La5Ir2Zn5 intermetallic in #12, (100) slab, film thickness 17.2 Å
functional: PET-OMat-S (machine-learned potential)
γ_surf: 0.79 J m-2

magnesium boron nitride in #123, Cu replacing Mg (5-fold site), 1-in-24 replacement
functional: DD-r²SCANH
computed widest gap in the density of states around E_F: 1.409 eV
computed gap between the highest occupied and lowest unoccupied levels: 0.000 eV
maximum spin magnetic moment on a single atom: 0.306 μ_B

K2ScRuO6 (potassium scandium ruthenium oxide) in #225, La replacing Sc, 1-in-4 replacement
functional: r²SCAN+SOC
density of states within about 0.4 eV of the Fermi energy: 0.415 states/eV per atom

Cs2MgI4 in I4/mmm, (100) surface, 8.7 Å film
functional: HSE06 hybrid DFT
CBM depth below vacuum: 2.23 eV

aluminium sulphide in #109
functional: DFT (PBEsol)
computed band gap: 2.98 eV
experiment: Al2S3 (wurtzite): band gap = 4.1 eV (298 K)

ZnV2O6 in Amm2, neutral O vacancy (1-fold site), 36-atom cell, from the pure elements
functional: DFT (PBEsol)
defect formation enthalpy ΔH_f: 3.62 eV

Mg3MnO4 (magnesium manganese oxide) in #139, (100) slab, film thickness 10.6 Å
functional: rigid-ion Morse (force field)
remark: not the ground state
γ_surf: 1.05 J m-2

VSn3SSe7 in #8, two-dimensional structure, 1L
functional: DFT-LDA
remark: doubtful: it includes the strain energy of another functional's geometry
E_form: -0.29 eV/atom